AuSe4S2Br2 [P-1] | DFT (r2SCAN) | E(first peak) − E(first inflection) 0.6 eV
Cu1 O4 Y2 [Cmce] | DFT (r2SCAN) | E(first peak) − E(first inflection) 0.5 eV
zinc aluminate spinel, element: O, hole: whole | DFT (r2SCAN) | E(first peak) − E(first inflection) 5.0 eV
F1 Ga1 Mn1 O3 [Imma] | DFT (r2SCAN) | E(first peak) − E(first inflection) 0.5 eV
Ba2 Cu3 Gd1 O6 [P4/mmm] | DFT (r2SCAN) | E(first peak) − E(first inflection) 1.2 eV
Ti$_{2}$NCl$_{2}$ MXene | DFT (r2SCAN) | E(first peak) − E(first inflection) 0.6 eV